EtSH adsorbed on bare monoclinic ZrO2(-111), undissociated, 0.75 molecules/nm² / r2SCAN+rVV10 / shortest S-Zr bond length between adsorbate and surface 2.82 Å / minimum H-bond length, adsorbate S-H···O (H···acceptor distance) 1.88 Å / largest Δr(S–H) upon adsorption 0.030 Å